First-principles data

[r2SCAN+U] Na₂AlVF₇ (Imma): volume = 12 Å³/atom
[r2SCAN] Y₂Cu₇In₃ (P2/m): electronic DOS at the Fermi energy = 0.43 per eV per atom
[r2SCAN+U] NiCr₇O₁₂ (R3c): average Bader volume of Ni = 8.4 Å3, average Bader volume of Cr = 7.6 Å3, average Bader volume of O = 11.0 Å3
[r2SCAN] Mn(BH₄)₂ (P4̄n2): G = 10.0 GPa, elastic modulus (E) = 27.1 GPa, negative ratio of transverse to axial strain = 0.36, ρ = 1.54 g cm⁻³, bulk modulus = 31.1 GPa, A_U = 1.8
[r2SCAN] Cs₂TiO(P₂O₇) (P2₁2₁2₁): main component V_zz of the EFG tensor at Ti = 0.94 ×10²¹ V/m², EFG asymmetry parameter η at the Ti site = 0.81, magnitude of the Ti quadrupole coupling constant = 5.63 MHz, highest ν_NQR(Ti) = 1.12 MHz
[r2SCAN] Y₂MnRu₃ (P6₃/mmc): volume magnetization μ_0M = 0.26 T, spin polarization at the Fermi level = -28 %
[r2SCAN] LaYMg₆ (P6̄m2): first-neighbor distance r(Mg–Mg) = 3.23 Å, Y–Mg nearest-neighbor distance = 3.30 Å, La–Mg nearest-neighbor distance = 3.33 Å
[r2SCAN] Sr3Pd8Zn (R3m): imaginary dielectric function ε_2 (interband only) at 3 eV = 10, imaginary dielectric function ε_2 (interband only) at 5 eV = 5.7
[r2SCAN] BaGaSn (P3m1): 5p-projected electron count per Ba site in the occupied bands = 6.0, occupied Ba 5p band center relative to the Fermi level = -13.94 eV, 4s-projected electron count per Ga site in the occupied bands = 1.3, occupied Ga 4s band center relative to the Fermi level = -6.46 eV, 4p-projected electron count per Ga site in the occupied bands = 2.6, occupied Ga 4p band center relative to the Fermi level = -2.58 eV
[r2SCAN+rVV10 shifted to the HSE06 gap] C₃₂H₃₆Br₂N₄ (P1̄): refractive index (589 nm, 23° from c) = 1.56, refractive index n at 35° from [100] (λ = 589 nm) = 1.52, refractive index for 589 nm light polarised at an angle of 28° to the b-axis = 2.43
[r2SCAN] NbZn₃Ga₃ (R3̄m): reflectance at 450 nm = 46 %, reflectance at 550 nm = 44 %, reflectance at 633 nm = 37 %, reflectance at 650 nm = 37 %
[r2SCAN] Sc2MgS (R-3m): imaginary dielectric function ε_2 (interband only) at 0.5 eV = 41, imaginary dielectric function ε_2 (interband only) at 0.75 eV = 48, imaginary dielectric function ε_2 (interband only) at 1 eV = 31, imaginary dielectric function ε_2 (interband only) at 1.25 eV = 17, imaginary dielectric function ε_2 (interband only) at 1.5 eV = 16, imaginary dielectric function ε_2 (interband only) at 2 eV = 16
[r2SCAN+rVV10] Te₃SeO₈ (P1̄): m_h* (DOS) = 4.4 m_0, valence band effective density of states N_v at 300 K = 2.3e+20 cm⁻³, energy separation between the two highest valence bands = 0.09 eV
[r2SCAN+rVV10] La₄Bi₂AsSe (P2/m): G = 35.8 GPa, elastic modulus (E) = 90.2 GPa, negative ratio of transverse to axial strain = 0.26, ρ = 7.23 g cm⁻³, bulk modulus = 62.6 GPa, A_U = 1.5
[r2SCAN] PdAg₂Au₄ (Cmmm): real permittivity ε′ at 633 nm = -11, imaginary part of the dielectric function at 633 nm = 10
[r2SCAN+U shifted to the HSE06 gap] LiMn₂O₂(SO₄)₂ (P1): long-wavelength refractive index = 2.43, ε_inf = 5.93, birefringence in the long-wavelength limit = 1.666, refractive-index anisotropy at 589 nm = 0.987, threshold energy for direct absorption of 1 per micrometer = 1.65 eV, calculated excess of the optical onset over the energy gap = 0.00 eV